We ran DFT-PBEsol on the band of the O-H stretch of weakly hydrogen-bonded OH bonded to Si (the higher in wavenumber of 2 such; 2 modes per cell) at the reacting site before the step O-SiMe3* + Si2Cl6 → O-Si(SiCl3)Cl2* + SiMe3Cl (earlier: SiMe3(NMe2) binds at O-H and loses NMe2 as HNMe2; SiCl3 = trichlorosilyl) on Q³ α-cristobalite SiO2(101) surface (4.9 SiOH nm⁻²) (1.6 nm² surface cell) (remark: such values missed their lab check in r2SCAN+rVV10) and found that its ω_harm (intensity-weighted mean) is 3575 cm⁻¹.